RePbF₆ [R-3] | HLE17 | magnetic moment per atom: 0.38 μB per atom
MoFePb₂O₆ [I4/m] | mBEEF | magnetic moment per atom: 0.40 μB per atom